gas-phase reaction SnMe3(OEt) → SnMe2(OEt) + Me | PBE0-D3(BJ) | Sn-L bond length in the reactant (L = leaving ligand, bound through C): 2.142 angstrom | cumulative Wiberg-Mayer bond order of the leaving ligand to the remaining fragment: 0.85 | compliance-based force constant of the bond that breaks: 213 N/m | QTAIM charge of the leaving ligand in the reactant: -0.38 e | vertical bond dissociation energy, electronic energy only: 327 kJ/mol
the gas-phase reaction SnCl2(CO) → SnCl2 + CO | PBE0-D3(BJ) (remark: a ligand is only loosely held) | Sn-L bond length in the reactant (L = leaving ligand, bound through C): 2.808 angstrom | cumulative Wiberg-Mayer bond order of the leaving ligand to the remaining fragment: 0.25 | QTAIM charge of the leaving ligand in the reactant: 0.02 e | vertical bond dissociation energy, electronic energy only: 24 kJ/mol
gas-phase reaction SnH3(nPr) → SnH3 + nPr | PBE0-D3(BJ) | Sn-L bond length in the reactant (L = leaving ligand, bound through C): 2.149 angstrom | cumulative Wiberg-Mayer bond order of the leaving ligand to the remaining fragment: 0.91 | compliance-based force constant of the bond that breaks: 210 N/m | QTAIM charge of the leaving ligand in the reactant: -0.34 e | vertical bond dissociation energy, electronic energy only: 309 kJ/mol
gas-phase reaction SnMe3(OMe) → SnMe2(OMe) + Me | PBE0-D3(BJ) | Sn-L bond length in the reactant (L = leaving ligand, bound through C): 2.142 angstrom | cumulative Wiberg-Mayer bond order of the leaving ligand to the remaining fragment: 0.86 | compliance-based force constant of the bond that breaks: 213 N/m | QTAIM charge of the leaving ligand in the reactant: -0.38 e | vertical bond dissociation energy, electronic energy only: 327 kJ/mol